Crystal; Symmetry; Case; Theory; Remark; Result
initially unpassivated, dimerized silicon (100) in the buckled p(2×2) structure, after adsorbing 13.5 sulfur atoms per nm²; -; reaction 1/2 S2(g) → S(surface), 1.18 nm² slab cell; RPBE//r²SCAN+rVV10; "r2SCAN+rVV10 missed its lab check on metals; a rebuilt layer, which a real surface needn't reach"; "mean reaction energy (from zero up to this coverage) -1.78 eV; mean reaction energy (from 10.2 per nm² up to this coverage) -1.89 eV"
wurtzite AlN; P63mc; Cr on Al's site, charge -1, 4 unpaired electrons; r2SCAN; -; displacement of Cr from the lattice site 0.01 Å
bare Mo(110); -; band of the symmetric C-H stretch of CH3 bonded to In (one mode per cell) at the reacting site after the step InMe3 → InMe2* + Me*, 1.1 nm² cell; rev-vdW-DF2; "not checked against measurements; the product may have lower forms"; infrared intensity (per cell, field normal to the surface) 6.3 km/mol
clean AlAs(001)-c(4×4)β; -; neutral P atom on As's site, 1.28 nm² cell; RPBE//r²SCAN+rVV10; r2SCAN+rVV10 missed its lab check; "segregation energy from the eighth atomic layer to the top atomic layer (negative if favourable) 0.56 eV; segregation energy from the eighth atomic layer to the second atomic layer (a fourfold site next to two anions) (negative if favourable) 0.17 eV; segregation energy from the eighth atomic layer to the second atomic layer (a threefold site next to one anion) (negative if favourable) 0.27 eV; segregation energy from the eighth atomic layer to the fourth atomic layer (negative if favourable) -0.09 eV; segregation energy from the eighth atomic layer to the sixth atomic layer (negative if favourable) 0.01 eV"
Mo at the Σ3 (111)[1-10] symmetric tilt grain boundary in fcc Ir; -; substituting for Ir 2.2 Å from the boundary plane, one solute atom per 0.77 nm²; r2SCAN; this method missed its lab check; segregation energy from a substitutional site in bulk Ir (negative if bound) -0.08 eV
SiH3SiH2SiH2 adsorbed on Si-terminated tetragonal MoSi2(112) precovered with 2.4 (CH3)3CN per nm²; -; 1.65 nm² cell; rev-vdW-DF2; -; "shortest bond from adsorbate Si to surface Si 2.42 Å; Si-H bond length within the adsorbate 1.50 Å; longest Si-Si bond length within the adsorbate 2.37 Å"
bare RuAl(110); -; "surface Ru atom (bonded to 6 Al and 4 Ru, and to 2 C of the adsorbate; 0.1 Å above the adsorbate-free surface's top heavy atom; one of 2 alike) beside intact adsorbed Pt(MeCp)Me3, coverage 1.00 per nm²"; r²SCAN+rVV10; "partly dissociated, with a bond stretched by over 18%; at best metastable, as a reacted form is lower"; "shortest bond length Ru-Al 2.52 Å; longest bond length Ru-Al 2.65 Å; shortest bond length Ru-Ru 2.98 Å; longest bond length Ru-Ru 3.05 Å; shortest bond length Ru-C (to the adsorbate) 2.18 Å; longest bond length Ru-C (to the adsorbate) 2.25 Å"
clean m-HfO2(-111); -; "N atom (in C4H13N2Si; bonded to 2 C and Si, and to Hf of the surface; one of 2 alike) of the adsorbed product of the step SiH(NMe2)3 → SiH(NMe2)2* + NMe2*, at a coverage of 0.76/nm²"; r²SCAN ΔSCF on r²SCAN+rVV10 geometries; "not checked against measurements; the product may have lower forms"; "core-level N 1s binding-energy shift (relative to N bonded to 2 C and Si in gaseous SiH(NMe2)3) 1.20 eV; initial-state part of the N 1s shift (relative to N bonded to 2 C and Si in gaseous SiH(NMe2)3) 2.50 eV; final-state (screening) part of the N 1s shift (relative to N bonded to 2 C and Si in gaseous SiH(NMe2)3) -1.30 eV"
TaN(001)/a-HfO2/TaN(001) MIM structure with 4.8 added oxygen atoms per nm²; -; "Hf atom (bonded to 6 O at 1.97 to 2.37 Å and 1 N at 2.19 Å; 2.2 Å from the defect's centre; 2.7 Å into the amorphous HfO2 from the electrode's outer plane) at an O vacancy (2.0 Å into the amorphous HfO2 from the electrode's outer plane) in a stack"; LAK ΔSCF on r²SCAN geometries; "atoms' shifts narrowly missed their lab check; one small model of the interface; the stack has a lower, rebuilt form; includes a wider rearrangement of the stack; atoms move off their sites; a final state screened by an electron from the metal, up to 1 eV under the poorly screened one; the oxide's binding energies are probably too high"; difference of the Hf 4f binding energy from that of gaseous HfF4 (the solid's counted from the Fermi level, and the gas's from the vacuum level) -8.45 eV
Cu; Fm-3m; cleavage through a sheet of Mn on Cu sites in the (100) plane, 3.92 Mn per nm² or 1 per 4 primitive cells of the plane, neutral cell, cut between atomic planes 1.79 Å apart; RPBE on rescaled r²SCAN geometries; not checked against measurements; "change in the rigid work of separation per Mn atom (from the pure crystal's) 0.14 eV; peak traction (in rigid separation, estimated at r2SCAN's peak opening) 18.3 GPa; relative change in the peak traction (from the pure crystal's, estimated at r2SCAN's peak opening) 0.5 %"
alpha-quartz SiO2; P3221; Mg on Si's site next to Mg on Si's site, charge -1, spin 1/2, about C1 symmetry, nucleus: O with 1 O at 1.32 Å and 1 Si at 1.70 Å, 1.32 Å from the atom with the most spin; HSE06; -; net p spin on the atom (in its PAW sphere) 0.211 electrons
(111) facet of Y2O3 in the bixbyite structure, hydroxylated to 3.1 bridging OH per nm²; -; "surface Y atom (bonded to 6 O, and to Cl of the adsorbate; 0.9 Å below the adsorbate-free surface's top heavy atom) beside reacted MoO2Cl2 (split into ClMoO2 (on O and Y) and Cl (on Y)), at a coverage of 0.52/nm²"; r²SCAN+rVV10; other products may be lower; "shortest bond length Y-O 2.14 Å; longest bond length Y-O 2.57 Å; bond length Y-Cl (to the adsorbate) 3.00 Å"
H interstitial in amorphous In-Ga-Sn-O (In:Ga:Sn = 4:1:1); -; site mean; r²SCAN + transition-state theory; "a learned potential made the glass; not checked against measurements"; "log10 of the lowest-barrier hop's rate per second (charge +1, the proton moves to another O, at 100 °C) 3.9; log10 of the lowest-barrier hop's rate per second (charge +1, the proton moves to another O, at 250 °C) 6.5; log10 of the lowest-barrier hop's rate per second (charge +1, the proton moves to another O, at 400 °C) 8.0"
near-interface N dangling bond back-bonded to two Si for Si3N4 on Si(001); -; 0.0 Å into the Si from interface 2, total charge -1, reaction: N-H + H in a bond of the channel → bare N + H2; r²SCAN + transition-state theory with a kT/h prefactor; "one path at one site in one model; the bonds that change differ from those named; not checked against measurements"; "log10 of the zero-point-corrected forward rate per second (at 125 °C) -0.8; log10 of the zero-point-corrected forward rate per second (at 400 °C) 5.1"
reaction Si2Cl6* → 2 SiCl3* on Si-terminated IrSi(011) (axes b < a < c) precovered with 19.1 Ir per nm²; -; slab cell with a surface area of 1.57 nm²; r²SCAN+rVV10//rev-vdW-DF2; "the same calculation in rev-vdW-DF2 missed its lab check on clean surfaces' barriers; DFT didn't follow the whole path; the saddle is mainly another motion than the bond's breaking; it binds differently on the clean surface; the clean surface's value is doubtful"; energy of the transition state less that on the clean surface, both relative to the gas -0.60 eV
interstitial O near the interface of monoclinic HfO2(001) on amorphous SiO2; -; 0.1 Å into the monoclinic HfO2 from interface 1, bonded to 1 O at charge +2, bonded to 2 Si at charge -2, Fermi level at the VBM of monoclinic HfO2, against O2 molecules; r2SCAN; "one site in one model; includes a wider rearrangement of the stack; the defect moves or rebonds away from this site; not converged with the cell's size; its depth differs with its charge; not checked against measurements"; formation energy (charge +2) -1.27 eV